triclinic ZnCuSn₂P₃Sb [P1] / PET-OMAD-S (machine-learned potential) / bulk modulus B 67 GPa
Ba2ScAuO4 [P4/mmm] / LDA / ε(0) 19.8
monoclinic Co₂NiAl₃ [C2/m] / BEEF-vdW / DOS near EF (about ±0.2 eV) 0.485 states/eV per atom / G_VRH 86.13 GPa / E_Hill 217.9 GPa / Poisson's ratio (Voigt–Reuss–Hill average) 0.265 / polycrystalline longitudinal elastic wave velocity vl 6.803 km s⁻¹ / polycrystalline shear wave velocity 3.847 km s⁻¹
cubic ScAgZn₂ [F4̄3m] / HSE06 / lowest zone-centre optic mode frequency (negative when imaginary) 115.7 cm^-1
triclinic Na₂InSbIBr₅ [P1] / r²SCAN / mean nearest-neighbour (NN) distance of bromine for a coordination number of 4 3.035 Å
orthorhombic LaYCu₂ [Amm2] / SevenNet-0 (machine-learned potential) / lowest zone-centre optic mode frequency (negative when imaginary) 58.44 cm^-1
hexagonal SrAg₅ [P6/mmm] / optB88-vdW / DOS near EF (about ±0.2 eV) 0.411 states/eV per atom
Mg3ZrIr4 [P4/mmm], on the lattice of Mg3TaIr4 / rev-vdW-DF2 / DOS near EF (about ±0.2 eV) 0.344 states/eV per atom
trigonal CdHgMn₂Te₄ [P3m1] / AM05 (remark: not the ground state; doubtful: it includes the strain energy of another functional's geometry) / ΔEf -0.08 eV atom⁻¹
cubic CrGe₄ [Im3̄m] / MACE-MPA-0 (machine-learned potential) / cell volume per atom 16.7 Å3/atom
ScCu2NiB [P4/mmm] / r²SCAN / volumetric mass density 6.455 g/cm³ / mean nearest-neighbor separation 2.144 Å / lattice parameter along the a axis 3.959 Å / c-axis lattice parameter 3.964 Å / mean distance between the copper site and the 2 closest atoms 1.980 Å
rhombohedral SnHg₄Se₂Te₃ [R3m], keeping the SnPb₄Se₂Te₃ lattice / PBEsol (remark: without LO-TO splitting) / highest Γ-point phonon frequency 150 cm^-1
tetragonal Ti₂Nb₂C₃ [I4/mmm], keeping the Ti₂W₂C₃ lattice / MS-B86bl / DOS near EF (about ±0.2 eV) 0.530 states/eV per atom
Sr3Ca3SnS8 [R-3m] / r²SCAN / cell volume per atom 26.3 Å3/atom
tetragonal ordered Ga₀.₇₅Al₀.₂₅N [I4̄2m], +1.2% equibiaxial strain in (001) / PET-MAD-S 1.6 (machine-learned potential) / cell volume per atom 11.3 Å3/atom
orthorhombic Al₂InGaAsSb₃ [Amm2] / PET-MAD-S 1.6 (machine-learned potential) / Debye temperature (elastic) 250.3 K